First-principles data

trigonal Ni2Al3 (No. 164), vacancy-assisted scandium migration, starting from Sc on Ni's site and a vacancy of Ni, whose lowest pair has Sc moved to Al's site by optB86b-vdW on r2SCAN geometries (remark: the same calculation in r2SCAN missed its lab check; may not be converged with the cell's size; an upper bound) → extrinsic diffusion activation energy (fixed vacancy concentration) 0.85 eV
diamond cubic Si, boron-platinum pair (B(Si)–Pt(Si)), in its lowest form at each charge by HSE06 hybrid DFT → lowest principal value of the elastic dipole tensor for q = +1, EF = E_VBM (positive = expansive) -12.0 eV, elastic dipole tensor, middle principal component, q = +1, EF at VBM, positive if the defect expands the lattice -12.0 eV, maximum eigenvalue of the elastic dipole tensor Pij for q = +1 and EF = E_VBM (positive = expansive) -11.4 eV
wurtzite AlN (No. 186), magnesium-oxygen pair (Mg(Al)–O(N)), charge +1, spin 1/2, about Cs symmetry, nucleus: Al with 4 N at 1.87 to 1.91 Å, 1.91 Å from the atom with the most spin, mean of 2 alike by r2SCAN on HSE06 geometries (remark: the isotropic part lacks core polarization) → a_iso(²⁷Al) -21.0 MHz, axial part b of the aluminum-27 hyperfine interaction (A∥ = A_iso + 2b) 0.57 MHz
Pca2₁ Hf0.5Zr0.5O2 with 6.25% Sr on cation sites, compensated by vacancies on 3.12% of O sites, (111) film at +2% biaxial strain, one quasi-random Hf15Zr15Sr2O62 cell, uniform polarization reversal with oxygen crossing the cation planes, through Pbcm by DFT (PBEsol) (remark: not checked against measurements; a lower form of the start was found late in this method) → polarisation switching barrier 144.9 meV per formula unit, relative energy of the reversed state (initial state = 0, dopants not redistributed) 0.0 meV per formula unit, spontaneous polarization Ps (half the switched charge along c) 66.4 μC/cm2
zinc-blende GaAs (No. 216), arsenic-oxygen pair (As(Ga)–O(As)), charge +1, C3v symmetry, local vibrational mode: the only one, 2-fold degenerate by r2SCAN meta-GGA → kinetic energy distribution (KED) fraction for the O atom in the defect 0.92, kinetic energy fraction of the mode localised on the largest contributor of the 3 Ga neighbours at 2.00 Å from the defect O 0.02, kinetic energy fraction of the mode localized on the 2nd largest contributor of the 3 Ga neighbors at 2.00 Å from the defect O 0.02, fraction of the mode's kinetic energy on a Ga atom 2.00 Å from the defect's O atom (3rd largest fraction among 3 such atoms) 0.02
bare θ-TaN(0001), ending in Ta, ordered monolayer of the phosphonic acid C12H27O3P (R-PO(OH)2 → RPO3H* + ½ H2, R = dodecyl), 3.36 molecules per nm², 1 per cell by rev-vdW-DF2 (remark: this kind of calculation missed its lab check; such tilts were far too large; a packing that reacted further is lower, so the layer may not last) → chain tilt angle from the surface normal 53 deg
amorphous oxide with a metal composition of In:Ga:Zn = 5:1:3, O atom (bonded to 3 In and 1 Zn at 2.00 to 2.32 Å), defect-free, quenched sample 6 by r2SCAN meta-GGA (remark: such values missed their lab check; a learned potential made the glass) → nuclear quadrupole coupling constant C_Q of ¹⁷O 1.91 MHz, quadrupole asymmetry parameter η 0.57
cubic Cu (No. 225), substitutional bismuth atom (Bi(Cu)) by optB86b-vdW on r2SCAN geometries (remark: not checked against measurements) → solution energy of Bi relative to bulk Bi 1.77 eV
amorphous indium zinc oxide with an atomic In:Zn ratio of 1:5, O atom (of a hydroxyl; neighbours Zn at 1.95 Å (which has 4 O), Zn at 2.07 Å (4 O), Zn at 2.17 Å (4 O); H at 1.011 Å; 1.01 Å from the defect) at interstitial H (charge +1; as a hydroxyl; nearest metals Zn at 2.3 Å, Zn at 2.4 Å, Zn at 2.8 Å, Zn at 2.8 Å and Zn at 2.8 Å) by LAK ΔSCF on r2SCAN geometries (remark: a learned potential made the glass; without the cell's charged background, about 0.2 eV higher per unit of positive charge) → O 1s binding energy relative to the average for oxygen in the defect-free film 1.50 eV
adsorbate-free Ag(111) surface, ordered monolayer of the phosphonic acid C6H7O3P (R-PO(OH)2 → RPO3H* + ½ H2, R = phenyl), 3.47 molecules per nm², 1 per cell by r2SCAN+rVV10 on rev-vdW-DF2 geometries (remark: this kind of calculation missed its lab check; such changes were mostly too negative) → work function shift ΔΦ on coating -0.68 eV
gas-phase ligand exchange InF3 + Si(CH3)3(N(CH3)2) → In(N(CH3)2)F2 + SiF(CH3)3 by ωB97X-D3(BJ) → new In–N bond length in the first product 1.97 Å, Mayer bond order (MBO) of the newly formed In–N bond in the first product 1.12, Hirshfeld partial charge on the In atom of the first product 0.83 e, Si–F internuclear separation for the new bond in the second-listed product 1.62 Å, Mayer bond order between the newly bonded Si and F atoms in the second product 1.07, partial atomic charge of silicon in the second product (Hirshfeld method) 0.45 e
CH3CH2I adsorbed on CH2CHCH2-precovered Ir(111) with 2.9 CH2CHCH2 per nm², 1.03 nm² cell by r2SCAN+rVV10//rev-vdW-DF2 (remark: the same calculation in rev-vdW-DF2 missed its lab check on clean surfaces) → adsorption energy (negative values indicate binding) -1.00 eV, change in E_ads with respect to the pristine surface (positive = less strongly bound) 0.42 eV
short-circuited Pt(111)/wurtzite Al0.67Sc0.33N(0001)/Pt(111) capacitor, 8 cation planes thick, ordered alloy with zigzag chains of the rarer cation, fcc Pt strained to fit the film, abrupt single-domain model, polarized from bottom to top, with one added H atom in the layer of cation plane 5 from the bottom, one per 55 Å², neutral cell by RPBE on r2SCAN+rVV10 geometries (remark: not checked against measurements) → formation energy of the added H, relative to H2 at 0 K, uncorrected 0.70 eV
reconstructed bare β-Si3N4(0001), recoil ejection of Si from the surface, kick 50° from the outward normal at a random open azimuth to the Si atom, which has 3 Si-N bonds to the surface and lies 0.66 Å below the highest atom, 1.50 nm² cell at 0 K by RPBE on r2SCAN geometries (remark: not checked against measurements) → energy to remove a neutral Si atom to infinity without relaxation 12.21 eV
insertion GeCl4(g) + GeH2(g) → GeH2ClGeCl3(g) by ωB97X-D3(BJ) → 298 K reaction entropy at 1 bar -136.2 J/(mol K), ZPE contribution to the enthalpy of reaction 14.3 kJ mol⁻¹
precursor complex for gas-phase protolysis, MoO2F2 + CH3CH(CH3)OH → MoO2(CH3CH(CH3)O)F + HF, singlet by ωB97X-D3(BJ) → scissile Mo–F bond distance 1.90 Å, MBO(Mo–F) for the bond broken during the reaction 0.71, scissile H–O bond distance 0.97 Å, MBO(H–O) for the bond broken during the reaction 0.93, Mo-O bond distance (bond that forms during the reaction) 2.25 Å, Mayer bond order of the new Mo–O bond made by the reaction 0.32